First-principles data

| crystal | functional | remark | result |
|---|---|---|---|
| one H atom adsorbed on bare NiSi(010) (Pnma, b < a and b < c) | r²SCAN+rVV10 | the thin slab distorts; the surface is metastable, as it has a lower form | d_TS(ad–Ni), shortest, lowest-barrier hop 1.62 Å; transition-state height above the clean surface's topmost atom, for the lowest-barrier hop 0.82 Å; Bader partial charge at the lowest-barrier hop's transition state -0.36 e; absolute Hirshfeld spin moment of the adatom at the saddle point of the easiest hop 0.00 μB |
| a single F adatom on Ni(100) | RPBE | - | d(ad–Ni), shortest, most stable site 1.97 Å; adatom height at the lowest-energy site, relative to the outermost atom of the clean surface 1.58 Å; Bader charge q in the most favorable site -0.67 e; unsigned Hirshfeld spin moment of the adatom in its ground-state adsorption site 0.07 μB |